## Ba3FeSn2O9 [P-3m1]
MS1 results
net moment: 0.3 μB per atom

## VTaCS2 [P3m1]
DFT (LDA) results
remark: doubtful: it includes the strain energy of another functional's geometry
energy of formation: -1.0 eV per atom

## IrWO4 [I41md]
M11-L results
density of states within about 0.4 eV of the Fermi level: 0.533 states/eV per atom

## Pt5Au [P4/mmm]
AM05 results
remark: doubtful: it includes the strain energy of another functional's geometry
energy of formation: 0.0 eV per atom

## In4Sn4Bi3Sb [P-43m], at 1 GPa
DFT-r2SCAN results
remark: doubtful
density of states within about 0.4 eV of the Fermi level: 0.315 states/eV per atom

## TaCu [Pm-3m]
HISS results
volume: 15 Å³ per atom

## Ba2WCuO6 [I4/mmm]
DFT-HSE06 results
largest spin moment on one atom: 0.774 μB

## Sr3ZnO4 [Pm-3m]
DFT-r2SCAN results
mean electron mass: 0.15 electron masses

## Ni5AuAgIn5 [Cm]
SevenNet-l3i5 (machine-learned potential) results
shear modulus (Hill average): 34.94 GPa
Young's modulus (Hill average): 94.22 GPa
Poisson's ratio (Hill average): 0.348
longitudinal speed of sound in a polycrystal: 4.098 km/s
transverse speed of sound in a polycrystal: 1.977 km/s
elastic Debye temperature: 251.8 K

## TiMo2TaSi4 [Pmm2]
SevenNet-0 (machine-learned potential) results
shear modulus (Hill average): 52.61 GPa
Young's modulus (Hill average): 146.3 GPa
Poisson's ratio (Hill average): 0.391
longitudinal speed of sound in a polycrystal: 6.391 km/s
transverse speed of sound in a polycrystal: 2.709 km/s
elastic Debye temperature: 366.2 K

## V2Rh3Pt [Cmmm], shear strain of +3% between the [010] and [001] directions
DFT-r2SCAN results
mean distance to the nearest neighbour: 2.619 Å
shortest distance from Pt to its first shell of neighbours: 2.674 Å
longest distance from Pt to its first shell of neighbours: 2.715 Å

## In2Al6As6BiSb [Cm]
DFT-HSE06 results
lattice constant a: 28.48 Å
lattice constant b: 4.181 Å
lattice constant c: 7.233 Å
density: 4.671 g/cm³
mean distance to the nearest neighbour: 2.516 Å
β of the conventional cell: 104.7 °

## Sr2CuSb [Fm-3m], on the lattice of Sr2AuSb
WC results
calculated band gap: 0.3 eV

## InGa5BAs7 [R3m]
DFT-PBEsol results
calculated band gap: 0.0 eV

## C4H5BrClN3 [P-1], at 0.5 GPa
HSE06+D3(BJ) results
remark: doubtful
hole mass (harmonic mean over directions): 1.508 m_e

## MnPtNi2N [P4/mmm], spins up-up-down
DFT-r2SCAN results
remark: doubtful
energy relative to the parallel start: 1.394 meV per Mn atom

## Ni2PdSn2 [P3m1], +1.5% biaxial strain in the (0001) plane
DFT (LDA) results
density of states within about 0.2 eV of the Fermi level: 0.463 states/eV per atom

## SrPbCu4O6 [C2/m], -4.5% uniaxial strain along [100]
DFT-PBEsol results
calculated band gap: 0.0 eV

## ordered Ga0.2Al0.8As [I-4m2], uniaxial ε_[110] = +2%, ε⊥ = 0
B3PW91 results
calculated band gap: 2.4 eV

## TaPd9Ga2 [I4/mmm], I4/mmm ordering, 56% unlike pairs
HSEsol results
density of states within about 0.4 eV of the Fermi level: 0.260 states/eV per atom

## Mg4LaAl3 [P4/mmm], -3% biaxial strain in the (100) plane
DFT-r2SCAN results
lattice constant c: 8.850 Å
density: 2.844 g/cm³
mean distance to the nearest neighbour: 2.772 Å
shortest distance from Al to its first shell of neighbours: 2.446 Å
longest distance from Al to its first shell of neighbours: 2.803 Å
strain normal to the (100) plane: 1.980 %

## TiRu3CN3 [P3m1]
MACE-MPA-0 (machine-learned potential) results
lowest optical phonon at the zone centre (negative if imaginary): -84.78 cm⁻¹

## HfV4CN4 [R3m]
MACE-MPA-0 (machine-learned potential) results
energy of formation: -1.1 eV per atom

## C12H8AuN5O3 [C2]
rVV10 results
lattice constant a: 26.26 Å
lattice constant b: 6.992 Å
lattice constant c: 3.590 Å
density: 2.361 g/cm³
mean distance to the nearest neighbour: 1.198 Å
β of the conventional cell: 94.40 °

## CoNi2InSb [P3m1], in the PdNi2InSb lattice
DFT-r2SCAN results
bulk modulus: 98 GPa

## Sc8Au6ZnIn [C2/m]
DFT-PBEsol results
calculated band gap: 0.0 eV

## rhombohedral LaCuO3, +1% biaxial (0001) strain at constant perpendicular cell length
DFT-HSE06 results
calculated band gap: 0.0 eV

## Zr6N6TeS2 [P-31m]
DFT-r2SCAN results
shear modulus (Hill average): 80.73 GPa
Young's modulus (Hill average): 206.8 GPa
elastic constant C11: 266.2 GPa
elastic constant C12: 127.7 GPa
elastic constant C13: 93.80 GPa

## YBiO2Te [P21/m]
DFT-PBEsol results
calculated band gap: 1.3 eV

## In6PAs5 [R3]
WC results
remark: doubtful: it includes the strain energy of another functional's geometry
energy of formation: -0.2 eV per atom

## C10H4N2S2 [P21/c], +3% biaxial (010) strain at constant perpendicular cell length
rVV10 results
mean electron mass: 2.66 electron masses

## Ru2CoNi4 [Imm2]
DFT-PBEsol results
net moment: 0.3 μB per atom